First-principles data

With rev-vdW-DF2, we obtain for the reaction CHCCHCCHO* → CHCCHCCH* + O* on Rh(100) (remark: not checked against measurements) a ΔE of reaction with adsorbates at infinite separation of 0.23 eV.

Calculations on the reaction Mo((CH3)3CN)2(N(CH3)2)2* + H* → Mo((CH3)3CN)2(N(CH3)2)* + HN(CH3)2* on Si-terminated hexagonal MoSi2(10-11) with RPBE//rev-vdW-DF2 (remark: this method puts whole depositions too far uphill) yield a ΔE of reaction with adsorbates at infinite separation of -1.83 eV.

Calculations on the reaction Ru(PhEt)(chd)* + O* → Ru(chd)* + cyclo[C(CH2CH3)CH(O)CHCHCHCH]* on Ru(10-11) (PhEt: ethylbenzene, chd: 1,3-cyclohexadiene) with r²SCAN+rVV10//rev-vdW-DF2 (remark: this method puts whole depositions too far uphill; an adsorbed state has a lower form, perhaps behind a barrier; an adsorbate's ring lies on the surface, and has nearly left its metal) yield a ΔE of reaction with adsorbates at infinite separation of -2.16 eV.

With RPBE//r²SCAN+rVV10, we obtain for the etch step *PdCl + *Cl → PdCl2(g) (the Pd is an adatom, and takes Cl from the terrace) on Pd(111) with 1.0×10¹⁴ cm⁻² Cl adsorbed on the terrace (surface unit cell of 1.05 nm²) (remark: not checked against measurements; its electronic state is in doubt; the open-shell product is less sure) a reaction energy including product desorption of 2.05 eV and a desorption energy (E_des) of the gas-phase product of 2.45 eV.

Calculations on the etch step (*O)2SiCl2 + HCl(g) + H2O(g) → (*O)SiCl3 + *OH + H2O(g) (HCl breaking the Si-O back bond, with H2O as the proton's relay) on hydroxylated (0001) surface of α-quartz SiO2 with 9.7 geminal Si-OH groups per nm² (1.44 nm² supercell) with RPBE//r²SCAN+rVV10 (remark: not checked against measurements) yield an overall reaction energy (isolated reactants to isolated products) of 0.59 eV, a final-state energy relative to the separated reactants (products still adsorbed) of 0.64 eV and a desorption energy of the gas-phase product of -0.04 eV.

Calculations on the fragmentation of surface-bound Mo(NH2)(PF3)5 into surface-bound Mo(NH2)(PF3)4 and PF3 on the (001) face of beta-Mo2N terminated by molybdenum and nitrogen with r²SCAN+rVV10//rev-vdW-DF2 (remark: this method puts whole depositions too far uphill) yield a ΔE of reaction with adsorbates at infinite separation of -2.94 eV.

Calculations on the elementary step H2O2* → 2 OH* on an Mo(110) slab with 2.3 EtCp/nm² precoverage (1.75 nm² surface supercell) with RPBE//rev-vdW-DF2 (remark: not checked against measurements; an adsorbed state may be short-lived) yield a ΔE of reaction with adsorbates at infinite separation of -4.56 eV.

Calculations on the reaction SiHI3* → SiHI2* + I* on Si/Ti-terminated C54-TiSi2(131) (axes a < b < c) with optB88-vdW//rev-vdW-DF2 (remark: not checked against measurements) yield a ΔE of reaction with adsorbates at infinite separation of -1.02 eV.

With r²SCAN on r²SCAN+rVV10 geometries, we obtain for the reaction Zn-O + H2O → Zn-OH + H-O of one molecule with one Zn-O bond in amorphous-phase ZnSnO3 (min. found across such bonds) (remark: the same calculation in r2SCAN+rVV10 missed its lab check on reaction energies; a learned potential made the glass; the search is unsure in glasses with a metal; the attacked bond doesn't fully break) a ΔE_rxn (vs. free molecule + empty glass, negative = favourable) of -0.10 eV.

Calculations on the surface step CH2CH* → CH2* + CH* on Al-terminated ZrAl3(110) with the D0₂₃ structure with rev-vdW-DF2 (remark: not checked against measurements) yield a ΔE of reaction with adsorbates at infinite separation of -0.46 eV.

Calculations on the etch step (*Si)GeF3 + HF(g) → *SiH + GeF4(g) (HF breaking the last Ge-Si back bond; once the site has reacted with 2 HF) on (2×1) Si0.5Ge0.5(100) with one hydrogen atom chemisorbed on each atom of the surface dimers (scission of the 2.39 Å bond at the Ge with starting bonds Ge-F 1.73, 1.75, 1.75 Å and Ge-Si 2.39 Å, in-plane cell area 1.22 nm²) with HSE06-D3(BJ)//r²SCAN+rVV10 with a ωB97M-V cluster correction (remark: not checked against measurements; may include the relief of strain in an etched pit; one random arrangement of the alloy) yield an overall reaction energy (isolated reactants to isolated products) of 0.20 eV, a final-state energy relative to the separated reactants (products still adsorbed) of -0.14 eV and a desorption energy of the gas-phase product of 0.34 eV.

With r²SCAN+rVV10, we obtain for the reaction Si-C + HBr → Si-Br + H-C of one molecule with one Si-C bond in H-free a-SiO_xC_y with 9 at.% C (cell composition Si42C10O64) (for a representative 1.89 Å bond between the Si under attack (bound to 2 O, 2 C) and the leaving-group C (bound to 4 Si, at 82°, 112° and 120° to the bond)) (remark: this method missed its lab check on reaction energies; the glass is a bond-switching model) a ΔE_rxn (vs. free molecule + empty glass, negative = favourable) of 1.30 eV.